Computed values

We ran HSE06 hybrid DFT on SnBiRbS3 in P21/m and found that its calculated Eg (monolayer) is 2.21 eV.

When EuCaI4 in P2/m is calculated with r2SCAN+rVV10, the calculated Eg (monolayer) is 1.25 eV and the calculated monolayer band gap with spin-orbit coupling is 1.00 eV.